DFT results

| Formula | Case | Theory | Remark | C_Q (e²qQ/h) of ¹⁷O [MHz] |
|---|---|---|---|---|
| a-InGaZnO$_4$ model prepared by cooling at 270 K/ps | O atom (bonded to 1 In, 1 Ga and 1 Zn; 3.38 Å from the defect) at an O vacancy (charge 0; the missing O was bonded to 2 In, 1 Ga and 1 Zn; nearest metals Ga at 1.5 Å, Zn at 2.2 Å, In at 2.3 Å, In at 2.8 Å and Ga at 3.3 Å) | HSE06 on r2SCAN geometries | such values missed their lab check; a learned potential made the glass | 5.46 |